First-principles data

| Formula | Symmetry | System | Theory | Result | observed |
|---|---|---|---|---|---|
| tetragonal IrTaZr<sub>2</sub> | P4<sub>2</sub>/mmc | - | DFT-r2SCAN | theoretical density 12.36 g/cm^3; nearest-neighbor distance averaged over all atoms 2.701 angstrom; cell length a 5.319 angstrom; cell length c 5.279 angstrom; average nearest-neighbor distance at the 14-coordinate Zr site 3.085 angstrom | - |
| cubic Mg2AuCu | Fm-3m | - | DFT-r2SCAN | theoretical density 7.861 g/cm^3; nearest-neighbor distance averaged over all atoms 2.768 angstrom; cell length a 6.392 angstrom; average nearest-neighbor distance at the 8-coordinate Cu site 2.768 angstrom | - |
| trigonal S<sub>2</sub>Se<sub>4</sub>Sn<sub>2</sub>V | P3m1 | - | rVV10 | theoretical density 5.135 g/cm^3; nearest-neighbor distance averaged over all atoms 2.637 angstrom; cell length a 3.760 angstrom; cell length c 17.65 angstrom; average nearest-neighbor distance at the 6-coordinate V site 2.540 angstrom | - |
| Ca2OSe | I-42d | - | DFT-r2SCAN | theoretical density 3.335 g/cm^3; nearest-neighbor distance averaged over all atoms 2.410 angstrom; cell length a 6.632 angstrom; cell length c 7.931 angstrom; average nearest-neighbor distance at the 2-coordinate Ca site 2.244 angstrom | - |
| Sn2Pb3SeTe4 | R3m | - | rVV10 | theoretical density 7.094 g/cm^3; nearest-neighbor distance averaged over all atoms 3.216 angstrom; cell length a 4.575 angstrom; average nearest-neighbor distance at the 3-coordinate Pb site 3.279 angstrom | - |
| monoclinic O<sub>3</sub>SSi<sub>2</sub> | C2 | - | DFT-r2SCAN | theoretical density 2.271 g/cm^3; nearest-neighbor distance averaged over all atoms 1.698 angstrom; cell length a 8.855 angstrom; unit cell dimension b 4.845 angstrom; cell length c 5.356 angstrom; conventional-cell β 119.9 degrees | - |
| monoclinic Al<sub>2</sub>O<sub>3</sub> | C2/m | - | DFT-r2SCAN | theoretical density 3.742 g/cm^3; nearest-neighbor distance averaged over all atoms 1.802 angstrom; cell length a 13.73 angstrom; unit cell dimension b 2.895 angstrom; cell length c 7.155 angstrom; conventional-cell β 107.4 degrees | Al2O3 (sapphire, R-3c): density 3.98 g/cm³ (293 K) |
| orthorhombic Ag<sub>4</sub>InSn | Amm2 | - | DFT-r2SCAN | theoretical density 9.518 g/cm^3; nearest-neighbor distance averaged over all atoms 2.943 angstrom; average distance d<sub>avg</sub> from In to the 12 nearest atoms 3.032 angstrom; average distance d<sub>avg</sub> from Sn to the 12 nearest atoms 3.037 angstrom | - |
| Ti3Ga | Pm-3n | - | DFT-r2SCAN | theoretical density 5.483 g/cm^3; nearest-neighbor distance averaged over all atoms 2.602 angstrom; cell length a 5.055 angstrom; average nearest-neighbor distance at the 14-coordinate Ti site 2.938 angstrom | - |
| trigonal As<sub>3</sub>B<sub>6</sub>PSb<sub>2</sub> | P3m1 | - | DFT-r2SCAN | theoretical density 5.284 g/cm^3; nearest-neighbor distance averaged over all atoms 2.079 angstrom; cell length a 3.451 angstrom; cell length c 17.19 angstrom; average nearest-neighbor distance at the 4-coordinate B site 2.127 angstrom | - |
| cubic CuPd<sub>2</sub>Zn | Fm-3m | ε<sub>biax</sub> = -1.6% in the (110) plane | DFT-r2SCAN | theoretical density 10.71 g/cm^3; nearest-neighbor distance averaged over all atoms 2.556 angstrom; d<sub>min</sub>(Cu–first shell) 2.558 angstrom; distance from copper to the furthest atom in its first coordination sphere 2.607 angstrom; strain along the (110) plane normal 1.362 % | - |
| LaAu5 | F-43m | - | DFT-r2SCAN | theoretical density 15.25 g/cm^3; nearest-neighbor distance averaged over all atoms 2.936 angstrom; cell length a 7.881 angstrom; average nearest-neighbor distance at the 16-coordinate La site 3.305 angstrom | - |
| Ba2Pt2SnSbGe4 | Amm2 | - | DFT-r2SCAN | theoretical density 8.413 g/cm^3; nearest-neighbor distance averaged over all atoms 2.774 angstrom; cell length a 6.715 angstrom; unit cell dimension b 6.715 angstrom; cell length c 10.47 angstrom; average distance d<sub>avg</sub> from Sn to the 5 nearest atoms 2.820 angstrom | - |
| monoclinic ordered Cd<sub>0.5</sub>Hg<sub>0.5</sub>C<sub>2</sub>N<sub>2</sub>SeS | C2 | - | DFT-r2SCAN | theoretical density 3.479 g/cm^3; nearest-neighbor distance averaged over all atoms 1.500 angstrom; cell length a 16.52 angstrom; cell length c 11.70 angstrom; conventional-cell β 134.6 degrees; mean shortest distance from Se to any other atom 1.796 angstrom | - |
| NiRu3Cu8 | P-3m1 | - | DFT-r2SCAN | theoretical density 10.02 g/cm^3; nearest-neighbor distance averaged over all atoms 2.536 angstrom; cell length a 5.126 angstrom; cell length c 6.337 angstrom; average nearest-neighbor distance at the 12-coordinate Ru site 2.588 angstrom | - |
| orthorhombic FHHgO | Pnma | - | DFT-HSE06 | theoretical density 7.325 g/cm^3; nearest-neighbor distance averaged over all atoms 1.477 angstrom; cell length a 12.00 angstrom; unit cell dimension b 3.606 angstrom; cell length c 4.960 angstrom; average nearest-neighbor distance at the 6-coordinate Hg site 2.376 angstrom | - |
| tetragonal Ag<sub>2</sub>Se<sub>4</sub>SiSr | I-42m | - | DFT-r2SCAN | theoretical density 5.350 g/cm^3; nearest-neighbor distance averaged over all atoms 2.507 angstrom; cell length a 7.120 angstrom; cell length c 7.926 angstrom; average nearest-neighbor distance at the 8-coordinate Sr site 3.340 angstrom | - |
| Ag3AlGa2Se6 | P31m | - | DFT-HSE06 | theoretical density 6.113 g/cm^3; nearest-neighbor distance averaged over all atoms 2.555 angstrom; cell length a 6.506 angstrom; cell length c 7.144 angstrom; average distance d<sub>avg</sub> from Al to the 6 nearest atoms 2.570 angstrom; average distance d<sub>avg</sub> from Ga to the 6 nearest atoms 2.605 angstrom | - |
| Ga6SbAs5 | Cm | - | DFT-r2SCAN | theoretical density 5.269 g/cm^3; nearest-neighbor distance averaged over all atoms 2.472 angstrom; cell length a 7.043 angstrom; unit cell dimension b 12.20 angstrom; cell length c 7.106 angstrom; conventional-cell β 109.2 degrees | - |
| Na3Ba2CaP2Sb | Amm2 | - | DFT-r2SCAN | theoretical density 3.675 g/cm^3; nearest-neighbor distance averaged over all atoms 3.077 angstrom; cell length a 4.692 angstrom; unit cell dimension b 13.61 angstrom; cell length c 8.031 angstrom; average distance d<sub>avg</sub> from Ba to the 15 nearest atoms 3.702 angstrom | - |
| triclinic ordered Zn<sub>1.5</sub>Hg<sub>0.5</sub>WO<sub>4</sub> | P1 | - | DFT-r2SCAN | theoretical density 7.580 g/cm^3; nearest-neighbor distance averaged over all atoms 1.900 angstrom; cell length a 4.796 angstrom; unit cell dimension b 6.724 angstrom; cell length c 6.986 angstrom; average distance d<sub>avg</sub> from Zn to the 4 nearest atoms 2.160 angstrom | - |
| monoclinic AgNb<sub>3</sub>O<sub>8</sub> | C2/c | - | DFT-HSE06 | theoretical density 5.656 g/cm^3; nearest-neighbor distance averaged over all atoms 1.901 angstrom; cell length a 9.745 angstrom; unit cell dimension b 12.00 angstrom; cell length c 5.168 angstrom; conventional-cell β 90.97 degrees | - |
| tetragonal CaGeZn<sub>3</sub> | I4mm | - | DFT-PBEsol | theoretical density 5.675 g/cm^3; nearest-neighbor distance averaged over all atoms 2.603 angstrom; cell length a 4.089 angstrom; cell length c 10.81 angstrom; mean radius of the first coordination shell around the zinc site 2.773 angstrom | - |
| tetragonal CaIr<sub>2</sub>PbSi | I4mm | - | DFT-r2SCAN | theoretical density 11.04 g/cm^3; nearest-neighbor distance averaged over all atoms 2.577 angstrom; cell length a 4.203 angstrom; cell length c 11.23 angstrom; average nearest-neighbor distance at the 5-coordinate Pb site 2.757 angstrom | - |